Calculated properties

Within PBE0-D3(BJ) on r2SCAN+rVV10 geometries, the reaction Si-O + HF → Si-F + H-O of one molecule with one Si-O bond in amorphous Y2Si2O7 network (one representative site, d(Si–O) = 1.64 Å, ∠Si–O–Si = 134°, attacked Si bound to 4 O, leaving O to 2 Si) (remark: a learned potential made the glass) is found to have a calculated Eg(Γ) before the molecule arrives of 6.87 eV, a calculated Γ-point band gap of the supercell in the pre-reaction complex of 6.88 eV and a calculated supercell band gap at Γ in the product state of 6.82 eV.
Within LAK on r2SCAN geometries, an O atom (bonded to 2 In, 1 Ga and 1 Zn; 2.78 Å from the defect) at an O vacancy holding one H (charge -1; as H on metal; the missing O was bonded to 1 Ga and 2 Zn; nearest metals Zn at 1.6 Å, Ga at 1.6 Å, Zn at 2.6 Å, Zn at 2.7 Å and Zn at 3.4 Å) in amorphous In-Ga-Zn-O (In:Ga:Zn = 2:1:1) (remark: such values missed their lab check; a learned potential made the glass; it may ionize in a larger cell; metals trap two of the electrons, and in HSE06 such forms are almost never as stable as charge +1; the sign means little, as η is near 1) is found to have an oxygen-17 quadrupolar coupling C_Q of -3.52 MHz.
Within r2SCAN ΔSCF on r2SCAN+rVV10 geometries, a surface Zn atom (bonded to 3 O; 1.3 Å below the adsorbate-free surface's top heavy atom) beside reacted AlEt3 (split into C4H10Al (on O) and C2H5 (on Zn)) on hydroxylated (0001) slab of wurtzite ZnO (bridging OH: 5.6 nm⁻²) (adsorbate coverage of 0.92 per nm²) (remark: its lab check passed, but had no case like this; the slab has an unscreened polarization field; other products may be lower) is found to have a final-state contribution to the Zn 2p3/2 core-level shift relative to the substrate peak of -0.01 eV.
a 3-atom Mn cluster on TiN(111) terminated by a complete O layer at the positions of the next N layer was studied in r2SCAN+rVV10 (remark: an idealized termination; this method missed its lab check; reactions weren't searched for, so a lower one may exist), where its ΔE (surface-bond-breaking vs lowest-energy intact configuration) equals 0.05 eV.
the reaction CoH(PF3)4* → CoH(PF3)3* + PF3* on Co/Si-terminated CoSi(100) precovered with 2.6 N(CH3)2 per nm² (1.56 nm² cell) was studied in rev-vdW-DF2 (remark: this method missed its lab check on clean surfaces' barriers; only an estimate, as no saddle converged; the clean surface's value is doubtful), where its transition-state energy relative to that on the clean surface, both referenced to the gas phase equals 0.72 eV.
Within r2SCAN+rVV10//rev-vdW-DF2, the deposition of NiSi2(s) from Ni(CH2CHCH2)2(g) and 2 Si2H6(g), releasing 2 SiH3CH2CHCH2(g) and 3 H2(g) (remark: this method missed its lab check, putting depositions too far uphill) is found to have an electronic reaction energy ΔEr of -2.95 eV, a Gibbs reaction energy at 200 °C, all gases at 1 bar each of -4.03 eV, a Gibbs reaction energy at 300 °C, all gases at 1 bar each of -4.24 eV and a Gibbs reaction energy at 400 °C, all gases at 1 bar each of -4.46 eV.
the gas-phase dissociation ScCl3(NHMe2) → ScCl2(NHMe2) + Cl was studied in CCSD(T)//ωB97X-D3(BJ) (remark: not checked against measurements), where its bond dissociation energy (BDE) at 0 K equals 5.56 eV.
Se substituting for O (Se_O) in monoclinic HfO2 (space group P2_1/c) (threefold-coordinated O site, neutral charge state, Se relaxed off-site, defect concentration 1 × 10²⁰ cm⁻³) was studied in r2SCAN + T-matrix and Boltzmann transport (remark: this method missed its lab check; the host's anharmonic force constants fit less well than usual), where its average phonon-defect scattering rate at 1.5 THz due to force-constant changes only equals 3.9 ns⁻¹, its average phonon-defect scattering rate at 2 THz due to force-constant changes only equals 17 ns⁻¹, its average phonon-defect scattering rate at 3 THz due to force-constant changes only equals 67 ns⁻¹, its average phonon-defect scattering rate at 4 THz due to force-constant changes only equals 77 ns⁻¹, its average phonon-defect scattering rate at 6 THz due to force-constant changes only equals 130 ns⁻¹ and its average phonon-defect scattering rate at 8 THz due to force-constant changes only equals 140 ns⁻¹.